O5 Sn1 W1 (space group Pmc21), -1.6% isotropic strain within the (100) plane
functional: DFT-PBE
longest W bond length in the first coordination shell: 1.887 angstrom
(100) out-of-plane strain: -0.002 %